DFT results

When a neutral P vacancy (VP) in La4NP2Bi in Cmcm (supercell size: 32 atoms) is calculated with PBEsol (remark: doubtful: it relaxed to a cell whose proportions differ from the given one's by over 8%), the DOS within ~0.4 eV of E_F is 0.445 states/eV per atom. We ran optPBE-vdW on Br substituting for Te (site 1 of 3) in Ba2AlTe4 in P21/m (1 in 16) (remark: doubtful) and found that its DOS within ~0.4 eV of E_F is 0.124 states/eV per atom. We ran r²SCAN-L on CaPtZnAl2 in I4mm and found that its DOS within ~0.4 eV of E_F is 0.475 states/eV per atom. When As replacing N (AsN) (next to 4 Ta) in Ta2ZrN4 in Cmcm (12.5% As doping) is calculated with PBEsol, the DOS within ~0.4 eV of E_F is 0.232 states/eV per atom. When a neutral B interstitial in Hf5In3 in Cmmm (32-atom cell) is calculated with HSE06, the DOS within ~0.4 eV of E_F is 0.559 states/eV per atom. We ran r²SCAN+D3(BJ) on a neutral Pt vacancy (VPt) in PtSTe in C2/m (supercell size: 36 atoms) and found that its DOS within ~0.4 eV of E_F is 0.241 states/eV per atom. We ran HSE06 on VRu2Zn in Fm-3m and found that its DOS within ~0.4 eV of E_F is 0.641 states/eV per atom. We ran r2SCAN on Zr4Si5Ge3 in Cm and found that its DOS within ~0.4 eV of E_F is 0.278 states/eV per atom, its G_Hill is 92.90 GPa, its Hill-averaged Young's modulus is 223.2 GPa, its mixing enthalpy with respect to Cmcm ZrSi2 and Cmcm ZrGe2 is 15.56 meV per atom, its Poisson's ratio ν_H in the Hill approximation is 0.201 and its polycrystalline longitudinal sound velocity is 6.555 km/s. When Pb3Y in Pm-3m is calculated with LDA (remark: doubtful), the DOS within ~0.4 eV of E_F is 0.469 states/eV per atom. We ran HSE06+D3(BJ) on F substituting for S (site 2 of 3) in Hf3Ta2S3Se7 in P3m1 (1 in 9) and found that its DOS within ~0.4 eV of E_F is 0.306 states/eV per atom. When Na substituting for Ti in Ti2Rh in I4/mmm (1 in 18) is calculated with r2SCAN, the DOS within ~0.4 eV of E_F is 0.756 states/eV per atom. We ran PBEsol on a neutral In vacancy in Pd8In2Bi in P4/mmm (33-atom cell) and found that its DOS within ~0.4 eV of E_F is 0.669 states/eV per atom. When PtWTa2 in Ama2 is calculated with TPSS, the DOS within ~0.4 eV of E_F is 0.984 states/eV per atom. We ran BEEF-vdW on Al3CuFe2 in P4/mmm and found that its DOS within ~0.4 eV of E_F is 0.871 states/eV per atom and its highest spin magnetic moment among all atomic sites is 0.000 μ_B. We ran MN12-L on Re replacing Cu (ReCu) in Heusler AlCu2Ti (25% Re doping) and found that its DOS within ~0.4 eV of E_F is 0.491 states/eV per atom. We ran HSE12s on neutral Zn on the Pt site (ZnPt) (5-fold site) in ZnPt3Ba2Si4 in P-4m2 (supercell size: 30 atoms) and found that its DOS within ~0.4 eV of E_F is 0.367 states/eV per atom. We ran HSE06 on Rh3ZrY2 in P-3m1 and found that its DOS within ~0.4 eV of E_F is 0.488 states/eV per atom. When GaCoMn2 in F-43m is calculated with PBEsol (remark: doubtful), the DOS within ~0.4 eV of E_F is 0.524 states/eV per atom, the spin polarization near the Fermi level is 56.02 % and the highest spin magnetic moment among all atomic sites is 2.584 μ_B. We ran r2SCAN on B replacing C (BC) in CoYC in P42/mmc (1 out of 8) and found that its DOS within ~0.4 eV of E_F is 0.430 states/eV per atom, its spin polarization near the Fermi level is -16.45 %, its total spin moment m_s of the cell is 9.276 μ_B and its highest spin magnetic moment among all atomic sites is 1.348 μ_B. When TcKCl6 in R-3m is calculated with LDA, the DOS within ~0.4 eV of E_F is 0.886 states/eV per atom. When a neutral Si vacancy (VSi) (site 3 of 4) in Si4C in C2/m (supercell size: 30 atoms) is calculated with PBEsol, the DOS within ~0.4 eV of E_F is 0.212 states/eV per atom. We ran r2SCAN on Ag replacing Pd (AgPd) (next to 6 Pd, 1 Pt and 5 Sb) in Pd3PtSb in C2/m (1 out of 18) and found that its DOS within ~0.4 eV of E_F is 0.582 states/eV per atom. We ran r2SCAN on a neutral Ca vacancy (VCa) in NiIr4Ca2P3 in P-4m2 (supercell size: 30 atoms) and found that its DOS within ~0.4 eV of E_F is 0.532 states/eV per atom. When a neutral Zr vacancy (VZr) in Zr2BTe in P63/mmc (supercell size: 32 atoms) is calculated with r2SCAN, the DOS within ~0.4 eV of E_F is 0.453 states/eV per atom. When V3C2 in P4/mbm is calculated with HSE06, the DOS within ~0.4 eV of E_F is 0.356 states/eV per atom, the G_Hill is 191.7 GPa, the Hill-averaged Young's modulus is 480.6 GPa, the C11 is 580.1 GPa, the C12 is 188.5 GPa and the C13 is 203.6 GPa. We ran HISS on Sc3N2 in P-3m1 and found that its DOS within ~0.4 eV of E_F is 0.306 states/eV per atom. When Co replacing Fe (CoFe) in Al3FeRu4 in P4/mmm (1 out of 4) is calculated with PBEsol, the DOS within ~0.4 eV of E_F is 0.711 states/eV per atom, the spin polarization near the Fermi level is 8.56 %, the total spin moment m_s of the cell is 1.84 μ_B and the highest spin magnetic moment among all atomic sites is 2.357 μ_B. When a neutral Xe interstitial (Xe_{i}) in Sn3GaCu4Sr2 in P-4m2 (supercell size: 30 atoms) is calculated with HSE06, the DOS within ~0.4 eV of E_F is 0.289 states/eV per atom. We ran HSE12 on a neutral Mo vacancy (VMo) (next to 2 Ta and 6 W) in Mo6W5Ta in Immm (supercell size: 24 atoms) and found that its DOS within ~0.4 eV of E_F is 0.351 states/eV per atom. We ran r²SCAN+SOC on Sc2PdPt8Bi in I4/mmm (middle pair) and found that its DOS within ~0.4 eV of E_F is 0.489 states/eV per atom. We ran r²SCAN+D3(BJ)-ATM on a neutral Sr vacancy (VSr) (11-fold site) in PdSr2Ge2 in C2/m (supercell size: 30 atoms) and found that its DOS within ~0.4 eV of E_F is 0.491 states/eV per atom. We ran HSE12 on Cu7Au3 in P-1 and found that its DOS within ~0.4 eV of E_F is 0.207 states/eV per atom.